First-principles data

amorphous Ga2O3, O atom (bonded to 3 Ga; 2.53 Å from the defect) at an O vacancy holding one H (charge -1; as H on metal; the missing O was bonded to 3 Ga; nearest metals Ga at 1.8 Å, Ga at 1.9 Å, Ga at 2.4 Å, Ga at 3.3 Å and Ga at 3.6 Å) by r2SCAN (remark: such values missed their lab check; a learned potential made the glass; metals trap two of the electrons, and in HSE06 such forms are almost never as stable as charge +1) => quadrupole coupling C_Q of ¹⁷O 6.58 MHz, field-gradient asymmetry η 0.25
W2C (space group P-31m, trigonal), Si interstitial migration by RPBE on r2SCAN geometries (remark: not checked against measurements) => migration barrier (within the (001) plane) 1.18 eV, migration barrier (in all three dimensions) 2.11 eV, solution energy at the highest saddle (against bulk Si) 5.20 eV
aqueous half-reaction [MoO3F2(H2O)]²⁻ + e⁻ ⇌ [MoO2F2(OH)2]³⁻ by ωB97M-V/SMD//B3LYP-D4 with 12 explicit outer waters (remark: the method's mean absolute error on like measurements is 0.19 V) => standard reduction potential vs SHE -0.91 V
adsorbed F atom on an isolated single layer of 2D arsenic in the buckled honeycomb phase by HSE06 (remark: such sites, shapes and spins missed their lab check) => height of the F atom above the sheet's outer atomic plane (charge 0) 1.56 Å, Bader charge of the F atom (charge 0) -0.72 e, net spin moment (charge -1) 0.0 μB, distance from the F atom to its nearest neighbour, As (charge -1) 1.99 Å, height of the F atom above the sheet's outer atomic plane (charge -1) 1.42 Å, Bader charge of the F atom (charge -1) -0.78 e
C (space group Fd-3m), Bi on C's site, charge +1, no free-carrier scattering, 1e20 defects/cm³ by r2SCAN + T-matrix and Boltzmann transport (remark: this method missed its lab check on dopants that give free carriers) => lattice thermal conductivity at 300 K (with only the defect's mass change) 488 W/(m K), lattice thermal conductivity at 300 K (with only the defect's force-constant change) 839 W/(m K)
B in place of one Al atom 2.3 Å below the Al-terminated θ-CuAl2(001) surface, B relaxes off the site by RPBE on rescaled rev-vdW-DF2 geometries (remark: the same calculation in rev-vdW-DF2 missed its lab check on pure metals; metastable, as a structure with a displaced host atom lies lower; reference state: run without spin, though it may be magnetic) => segregation energy (from the like site 4.7 Å deep, negative if this site is favored) 0.07 eV
interstitial C at the asymmetric 48.9° Σ51 (1 -4 0)/(-10 -2 7) grain boundary in bcc Mo, site 77 of 123, sorted from most to least stable with an ML potential, 0.81 solute atoms nm⁻² by r2SCAN + Landauer transport (remark: this method missed its lab check on pure metals' clean boundaries) => specific resistance added to the clean boundary's 0.047 fΩ m², specific resistance 1.07 fΩ m², mean electron reflection probability (incident from the (1 -4 0) grain) 57.5 %, mean electron reflection probability (incident from the (-10 -2 7) grain) 55.3 %, Landauer conductance per area 0.5290 ×10¹⁵ S/m²
rutile TiO2/GeO2 (110) superlattice, 3 and 1 cation planes in turn, stress-free, space group Pmmm by r2SCAN+rVV10 (remark: not checked against measurements) => share of O in the valence band edge 0.99, share of Ti in the conduction band edge 0.83, share of Ge in the conduction band edge 0.09, share of O in the conduction band edge 0.08
Te at the Σ5 (310)[001] symmetric tilt grain boundary in fcc Ag, one solute atom per 1.07 nm² by r2SCAN (remark: not checked against measurements) => free-surface segregation energy from a substitutional site in bulk Ag (negative if bound) (solute at its most stable site on either fracture surface) -1.84 eV
amorphous In-Ga-Zn oxide (In:Ga:Zn = 1:1:2), O atom (bonded to 1 In and 3 Zn; 3.71 Å from the defect) at an O vacancy (charge +2; the missing O was bonded to 1 In and 3 Zn; nearest metals In at 2.1 Å, Zn at 2.3 Å, Zn at 2.5 Å, Zn at 2.8 Å and Ga at 3.4 Å) by HSE06 on r2SCAN geometries (remark: such values missed their lab check; a learned potential made the glass) => quadrupole coupling C_Q of ¹⁷O -2.08 MHz
gas-phase reaction RuO4 + Si(NH2)(OSiH3)3 → RuO3(OSi(OSiH3)3)(NH2), second reactant: a molecular model of an amino group on oxide; surface modeled: silicon oxynitride by PW6B95-D3(BJ)//ωB97X-D3(BJ) (remark: not checked against measurements; a species has a lower, rearranged form) => reaction enthalpy at 298 K 27.1 kJ/mol
bare amorphous InGaZnO4 substrate, C atom (bonded to O and W; one of 5 alike) of intact adsorbed W(CO)6, areal coverage of 0.86 per square nanometer by r2SCAN+rVV10 (remark: one small patch, and a learned potential made the glass; a bond of the surface opens) => bond length C-O 1.14 Å, bond length C-W 2.03 Å, height above the adsorbate-free surface's top heavy atom 2.0 Å
bare W(110) surface, reaction Hf(NEtMe)4 → C12H31HfN4* + H* (by C-H scission; Hf(NEtMe)4 = tetrakis(ethylmethylamido)hafnium) at a full inhibitor layer of acetic acid (bound by AcOH → C2H3O2* + ½ H2; 7.4 per nm²), less one molecule per cell,, in-plane cell area 1.48 nm² by r2SCAN+rVV10 (remark: an unconfirmed saddle) => Bader charge of the reacting W atom at the transition state 0.34 e, Bader charge of the reacting C atom at the transition state -0.24 e, Bader charge of the reacting H atom at the transition state -0.20 e
atomic O adsorbed on Ru(0001), with a quarter layer of O in hcp hollows (2×2), coverage 0.99 per nm² by vdW-DF2 (remark: not checked against measurements; a bond of the surface opens) => adsorption energy (negative if bound) -4.99 eV, adsorption energy (against half a free O2 molecule) -2.29 eV
P21/c monoclinic phase of HfO2 with Ni dopants at 3.12% of cation sites and charge-neutralizing O vacancies at 1.56% of sites, fully relaxed, single Hf31NiO63 SQS by PBEsol => mean static permittivity (at fixed strain) 19.7, lowest principal static permittivity (at fixed strain) 15.1, middle principal static permittivity (at fixed strain) 20.3, highest principal static permittivity (at fixed strain) 23.7
a free-standing (-101) film of 8 cation layers cut from monoclinic (P21/c) HfO2, at -3% biaxial strain, bare by r2SCAN+rVV10 (remark: not checked against measurements) => mean cation Bader charge in cation layer 1 (counted from the surface, mean of both faces) 2.59 e, mean cation Bader charge in cation layer 2 (counted from the surface, mean of both faces) 2.64 e, mean cation Bader charge in cation layer 3 (counted from the surface, mean of both faces) 2.64 e, mean cation Bader charge in cation layer 4 (counted from the surface, mean of both faces) 2.64 e
a-In-Ga-O (cation ratio In:Ga = 3:1), O atom (bonded to 3 In and 1 Ga; 3.47 Å from the defect) at an O vacancy holding two H (charge +2; as one H on metal and a hydroxyl; the missing O was bonded to 1 In and 2 Ga; nearest metals In at 1.8 Å, Ga at 1.8 Å, Ga at 2.7 Å, Ga at 2.9 Å and Ga at 3.5 Å) by r2SCAN (remark: such values missed their lab check; a learned potential made the glass) => quadrupole coupling C_Q of ¹⁷O -2.52 MHz, field-gradient asymmetry η 0.61
Ni(dmap)2 adsorbed on Ni-terminated δ-Ni2Si(100) (axes b < a < c) precovered with 5.1 I per nm², 1.57 nm² cell, dmap: 1-dimethylamino-2-propoxide by optB88-vdW//rev-vdW-DF2 (remark: a rough estimate, and no saddle) => energy to press the molecule through the layer, relative to the gas 0.60 eV
pristine Ir(111), surface Ir atom (bonded to H and 9 Ir, and to C and B of the adsorbate; 0.1 Å above the adsorbate-free surface's top heavy atom) beside reacted BMe3 (split into C2H6B (on Ir) and CH3 (on Ir)), areal coverage of 0.98 per square nanometer by PBEsol ΔSCF on r2SCAN+rVV10 geometries (remark: its lab check passed, but had no case like this; other products may be lower) => core-level Ir 4f7/2 binding energy (from the Fermi level, calibrated to one measured line) 60.67 eV, core-level Ir 4f7/2 binding-energy shift (relative to the substrate's own line) -0.14 eV
amorphous WO3 with 4.1 OH per nm² (a model of tungsten's native oxide), reaction HfCpCl3 → Hf(C5H5)Cl2* + Cl* (HfCpCl3 = trichloro(cyclopentadienyl)hafnium), 1.46 nm² cell, gas at 10 Pa by transition-state theory on ωB97M-V//r2SCAN+rVV10 (remark: r2SCAN+rVV10 missed its lab check on sticking probabilities; one patch of a glass that a learned potential made; the product can fall back, so it assumes a further step that takes 1 s; with estimated vibrations) => log10 of the net rate per site in s⁻¹, ignoring competing reactions (150 °C) -16.3, log10 of the net rate per site in s⁻¹, ignoring competing reactions (250 °C) -15.9, log10 of the net rate per site in s⁻¹, ignoring competing reactions (350 °C) -15.9, log10 of the net rate per site in s⁻¹, ignoring competing reactions (450 °C) -15.9
NiSi (space group Pnma), MnP-type structure, axes b < a < c, in tension along [110], other stresses relaxed by r2SCAN => distance between the Ni-Si neighbours that the load stretches most (at 0% tensile strain) 2.389 Å, distance between the Ni-Si neighbours that the load stretches most (at 1% tensile strain) 2.411 Å, distance between the Ni-Si neighbours that the load stretches most (at 2.5% tensile strain) 2.445 Å, distance between the Ni-Si neighbours that the load stretches most (at 5% tensile strain) 2.501 Å, distance between the Ni-Si neighbours that the load stretches most (at 7.5% tensile strain) 2.563 Å, distance between the Ni-Si neighbours that the load stretches most (at 10% tensile strain) 2.647 Å
gas-phase dissociative ionization e⁻ + W(NtBu)(NMe2) → W(NMe2)⁺ + NtBu + 2 e⁻ by ωB97M-V//ωB97X-D3(BJ) (remark: not checked against measurements; a ground state's spin is unsure) => thermochemical threshold energy at 0 K 11.67 eV
clean Si(111)-2×2 with adatoms, band of the antisymmetric deformation of SiH3 bonded to Si (2 modes per cell) at the reacting site after the step SiH4(g) → SiH3* + H* (at an adatom and the nearest rest atom (bare Si and bare Si)), 1.5 nm² per periodic cell by rev-vdW-DF2 (remark: the product may have lower forms) => harmonic wavenumber (intensity-weighted mean) 901 cm-1
PhSH adsorbed on amorphous Si3N4 with 4.3 NH2 and 4.3 NH per nm², molecularly adsorbed at 0.86 per nm² by rev-vdW-DF2//r2SCAN+rVV10 (remark: not checked against measurements; one small patch, and a learned potential made the glass; the surface is metastable, as it has a lower form) => adsorption energy (negative if bound) -0.75 eV